Calculated properties

* ordered TiS₁.₅Se₀.₅, atomically thin sheet, on the lattice of Hf2S3Se: GGA-PBEsol ionization energy 6.1 eV
* Ba₂TiPbO₆ in P4/mmm, No. 123, at 4 GPa: GGA-PBEsol lattice constant a 4.113 Å, lattice constant c 8.175 Å, density 7.515 g/cm³, mean distance to the nearest neighbour 2.164 Å
* LiCd in P6̄m2, No. 187: GGA-PBE lattice constant a 3.099 Å, lattice constant c 4.794 Å, density 4.971 g/cm³, mean distance to the nearest neighbour 2.991 Å
* Pd₂CuSn in Pmm2, No. 25: MACE-MPA-0 (machine-learned potential) lowest optical phonon at the zone centre (negative if imaginary) 70.34 cm⁻¹
* B₂NP in P3m1, No. 156: GGA-PBE lattice constant a 2.898 Å, lattice constant c 4.873 Å, density 3.120 g/cm³, mean distance to the nearest neighbour 1.700 Å
* ordered Sc₀.₅In₀.₅N in C2/c, No. 15: PET-MAD-S 1.6 (machine-learned potential) shear modulus (Hill average) 118.4 GPa, Young's modulus (Hill average) 294.9 GPa, highest zone-centre vibration of the computed cell 611.7 cm⁻¹, energy relative to the C2/m order -0.556 meV/atom
* Mg₄Ta₂S₉ in P3̄c1, No. 165: MACE-MPA-0 (machine-learned potential) bulk modulus 66 GPa
* ordered CdS₀.₅Se₀.₅ in P4̄m2, No. 115, -3% biaxial strain in the (001) plane: RPBE energy relative to the unstrained cell 7.952 meV/atom, mean in-plane stress, positive in tension -1.445 GPa